RPBE//rev-vdW-DF2 predicts that HF adsorbed on Si-terminated C54-TiSi2(111) (remark: the same calculation in rev-vdW-DF2 missed its lab check) has a ΔE_ads (negative for stable adsorption) of -0.05 eV.

rev-vdW-DF2//r2SCAN+rVV10 predicts that N2 adsorbed on amorphous Al2O3 (F: 7.2 nm⁻²) (non-dissociative adsorption, θ = 0.90 nm⁻²) (remark: not checked against measurements; one small patch, and a learned potential made the glass; the surface is metastable, as it has a lower form) has a binding energy to the surface (negative if bound) of -0.34 eV.

r2SCAN+rVV10 predicts that Se(SiMe3)2 adsorbed on α-cristobalite SiO2(101) with 4.9 single silanols per nm² (non-dissociative adsorption, θ = 0.61 nm⁻²) (remark: this method missed its lab check) has a binding energy to the surface (negative if bound) of -0.84 eV.

RPBE gives H* on clean TaC(100) (at an adsorbate coverage of 0.78 per square nanometre) (remark: the same calculation in r2SCAN+rVV10 missed its lab check) a binding energy to the surface (negative if bound) of -2.24 eV and an E_ads (vs. ½ H2) of 0.05 eV.

r2SCAN+rVV10//rev-vdW-DF2 gives AlH3(N(CH3)3) adsorbed on Al-terminated θ-CuAl2(001) precovered with 1.1 acac per nm² (1.83 nm² cell, acac: acetylacetonate) (remark: the same calculation in rev-vdW-DF2 missed its lab check on clean surfaces) a ΔE_ads (negative for stable adsorption) of -1.86 eV.

rev-vdW-DF2 gives SiI3CH3 adsorbate on PtSi(011) with Si termination, indexed with axes b < a < c (remark: this method missed its lab check) a ΔE_ads (negative for stable adsorption) of -0.69 eV and a formation energy referenced to gas-phase CH4, SiH4, HI and H2 of -2.64 eV.

rev-vdW-DF2 predicts that HBr_ads on molybdenum (321) (remark: this method missed its lab check) has a ΔE_ads (negative for stable adsorption) of -0.60 eV.

RPBE//rev-vdW-DF2 predicts that Ru(C2H5)Cp(CO)2 adsorbed on Ru(10-11) (remark: the same calculation in rev-vdW-DF2 missed its lab check; some starts fell apart, so it may be short-lived) has a ΔE_ads (negative for stable adsorption) of -0.69 eV and a formation energy ΔE_f with respect to solid ruthenium and gaseous CH4, H2O and H2 of 11.42 eV.

RPBE//rev-vdW-DF2 gives CO adsorbed on Rh(211) precovered with 15.0 O per nm² (1.07 nm² cell) (remark: the same calculation in rev-vdW-DF2 missed its lab check on clean surfaces; an adsorbed state may be short-lived; the search may have missed a lower arrangement of the layer) a ΔE_ads (negative for stable adsorption) of -0.43 eV and a weakening of adsorption relative to the clean surface (positive if weaker) of 1.32 eV.

RPBE-D3//r2SCAN+rVV10 gives NH3/hydroxylated anatase TiO2(001), terminal OH density 4.7 nm⁻² (non-dissociative adsorption, θ = 0.78 nm⁻²) (remark: not checked against measurements; the real surface's reconstruction is left out; at best metastable, as a reacted form is lower in r2SCAN+rVV10) a binding energy to the surface (negative if bound) of -0.72 eV.

optB88-vdW//rev-vdW-DF2 gives AlH2(CH3)(ads) on IrAl(110) with Al/Ir termination (remark: the same calculation in rev-vdW-DF2 missed its lab check; a bond is so stretched that an adsorbate may be little more than its pieces) a ΔE_ads (negative for stable adsorption) of -3.61 eV and a reaction energy of formation from solid aluminum, gaseous CH4 and gaseous H2 of -2.20 eV.

RPBE-D3//r2SCAN+rVV10 predicts that HCl adsorbed on Si(111), with one CH3 on each top Si atom (coverage 0.87 per nm², intact) (remark: not checked against measurements) has a binding energy to the surface (negative if bound) of -0.15 eV.

RPBE//rev-vdW-DF2 predicts that SiH2Cl2(ads) on CoSi(100) with Co/Si termination (remark: the same calculation in rev-vdW-DF2 missed its lab check; some starts fell apart, so it may be short-lived) has a ΔE_ads (negative for stable adsorption) of -0.72 eV and a formation energy relative to HCl(g), SiH4(g) and H2(g) of -2.14 eV.

RPBE//rev-vdW-DF2 gives MoOBr2 adsorbed on Mo/N-terminated β-Mo2N(001) (remark: the same calculation in rev-vdW-DF2 missed its lab check; some starts fell apart, so it may be short-lived) a ΔE_ads (negative for stable adsorption) of -3.10 eV and a formation energy ΔE_f with respect to solid molybdenum and gaseous HBr, H2O and H2 of -2.68 eV.

r2SCAN+rVV10//rev-vdW-DF2 predicts that Al(CH3CH(CH2)CH3)2(acac) adsorbed on Al-terminated RuAl(100) (acac: acetylacetonate) (remark: the same calculation in rev-vdW-DF2 missed its lab check) has a ΔE_ads (negative for stable adsorption) of -2.91 eV and a formation energy ΔE_f with respect to solid aluminum and gaseous CH4, H2O and H2 of 6.85 eV.

rev-vdW-DF2//r2SCAN+rVV10 gives Ta(NMe2)5 adsorbed on 4H-SiC(0001), with one H on each top Si atom (coverage 1.02 per nm², intact) (remark: not checked against measurements) a binding energy to the surface (negative if bound) of -0.64 eV.

RPBE-D3//r2SCAN+rVV10 predicts that MoCl5 adsorbed on hydroxylated rutile SnO2(110), with 4.7 terminal OH and 4.7 bridging OH per nm² (non-dissociative adsorption, θ = 0.78 nm⁻²) (remark: not checked against measurements; depends on the slab's thickness) has a binding energy to the surface (negative if bound) of -0.95 eV.

HSE06-D3//r2SCAN+rVV10 gives pyridine adsorbed on aminated monoclinic HfO2(001), with 3.8 bridging NH2 and 3.8 bridging OH per nm² (non-dissociative adsorption, θ = 0.95 nm⁻²) (remark: not checked against measurements; the surface is metastable, as it has a lower form) a binding energy to the surface (negative if bound) of -0.93 eV.

RPBE//rev-vdW-DF2 predicts that SiH3Cl(ads) on Ti5Si3(0001) with Si/Ti termination (remark: the same calculation in rev-vdW-DF2 missed its lab check; its magnetic state may differ from rev-vdW-DF2's; the program warned about an electronic state) has a ΔE_ads (negative for stable adsorption) of -1.71 eV and a formation energy relative to SiH4(g), HCl(g) and H2(g) of -2.39 eV.

ωB97M-V//r2SCAN+rVV10 predicts that MeNH2 adsorbed on hydroxylated monoclinic ZrO2(-111), with 4.5 bridging OH per nm² (non-dissociative adsorption, θ = 0.75 nm⁻²) (remark: not checked against measurements; a bond of the surface opens) has a binding energy to the surface (negative if bound) of -1.34 eV.

HSE06-D3//r2SCAN+rVV10 gives Sn(NMe2)4 adsorbed on bare β-Ga2O3(010) (non-dissociative adsorption, θ = 0.73 nm⁻²) (remark: not checked against measurements; partly dissociated, with a bond stretched by over 18%; the surface is metastable, as it has a lower form) a binding energy to the surface (negative if bound) of -4.67 eV.

optB88-vdW//rev-vdW-DF2 predicts that CpH adsorbed on Si-terminated IrSi(011) (axes b < a < c) (remark: the same calculation in rev-vdW-DF2 missed its lab check) has a ΔE_ads (negative for stable adsorption) of -1.73 eV and a ΔE_f [CH4(g)/H2(g) reference] of 4.24 eV.

r2SCAN+rVV10 gives SiMe2(NMe2)2 adsorbed on bare monoclinic WO3(001) (non-dissociative adsorption, θ = 0.92 nm⁻²) (remark: not checked against measurements; the gap nearly closes, so it's sensitive to the cell and method) a binding energy to the surface (negative if bound) of -1.14 eV.

RPBE-D3//r2SCAN+rVV10 gives ZnCl2 adsorbed on hydroxylated bixbyite In2O3(111), with 3.4 bridging OH per nm² (coverage 0.56 per nm², intact) (remark: not checked against measurements; a bond of the surface opens) a binding energy to the surface (negative if bound) of -1.83 eV.

RPA+rSE@PBEsol//r2SCAN+rVV10 gives HCl on pristine cubic (bixbyite) Y2O3(111) (non-dissociative adsorption, θ = 0.52 nm⁻²) (remark: not checked against measurements; at best metastable, as a reacted form is lower in r2SCAN+rVV10) a binding energy to the surface (negative if bound) of -0.44 eV.

RPA@PBEsol//r2SCAN+rVV10 predicts that SiMe3(OMe) adsorbed on amorphous Si3N4 with 4.3 NH2 and 4.3 NH per nm² (non-dissociative adsorption, θ = 0.86 nm⁻²) (remark: not checked against measurements; one small patch, and a learned potential made the glass; the surface is metastable, as it has a lower form) has a binding energy to the surface (negative if bound) of -0.48 eV.

optB88-vdW//rev-vdW-DF2 predicts that ScCl3 on the Al/Sc-terminated (111) surface of Al3Sc at an initial H coverage of 10.3 atoms nm⁻² (A = 1.16 nm²) (remark: the same calculation in rev-vdW-DF2 missed its lab check on clean surfaces) has a ΔE_ads (negative for stable adsorption) of -2.65 eV and a weakening of adsorption relative to the clean surface (positive if weaker) of 0.41 eV.

vdW-DF2 predicts that TiCl4 on the bare CoSi2(111) surface, terminated by a complete Si-Co-Si trilayer (non-dissociative adsorption, θ = 0.91 nm⁻²) (remark: not checked against measurements; at best metastable, as a reacted form is lower in r2SCAN+rVV10) has a binding energy to the surface (negative if bound) of -0.03 eV.

RPA@PBEsol//r2SCAN+rVV10 predicts that H2O on an amorphous InGaZnO4 film surface with [OH] = 6.9 nm⁻² (non-dissociative adsorption, θ = 0.86 nm⁻²) (remark: not checked against measurements; one small patch, and a learned potential made the glass; the surface is metastable, as it has a lower form) has a binding energy to the surface (negative if bound) of -0.82 eV.

RPBE//rev-vdW-DF2 predicts that CH3 on Si-terminated tetragonal WSi2(112) (remark: the same calculation in rev-vdW-DF2 missed its lab check) has a ΔE_ads (negative for stable adsorption) of -2.54 eV and a ΔE_f [CH4(g)/H2(g) reference] of -0.17 eV.

r2SCAN+rVV10 gives bis(N,N'-diisopropylacetamidinato)nickel adsorbed on bare NiSi(010), in the setting Pnma, whose b is the shortest axis (coverage 0.44 per nm², intact) (remark: not checked against measurements; partly dissociated, with a bond stretched by over 18%; the thin slab distorts; the surface is metastable, as it has a lower form) a binding energy to the surface (negative if bound) of -3.80 eV.

rev-vdW-DF2//r2SCAN+rVV10 predicts that HfCl4 adsorbed on GaN(10-10), with one F on each top Ga and one H on each top N (non-dissociative adsorption, θ = 1.01 nm⁻²) (remark: not checked against measurements; at best metastable, as a reacted form is lower in r2SCAN+rVV10) has a binding energy to the surface (negative if bound) of -1.31 eV.